Simulation summary

* amorphous InGaZnO4 of low density (5.53 g/cm³), O atom (bonded to 1 In, 1 Ga and 1 Zn; 2.96 Å from the defect) at an O vacancy (charge 0; the missing O was bonded to 2 In, 1 Ga and 1 Zn; nearest metals Ga at 1.4 Å, Zn at 1.6 Å, In at 2.5 Å, In at 2.9 Å and Ga at 3.1 Å): r²SCAN (remark: such values missed their lab check; a learned potential made the glass) NQCC C_Q for ¹⁷O 5.59 MHz, asymmetry parameter of the nuclear quadrupole interaction 0.36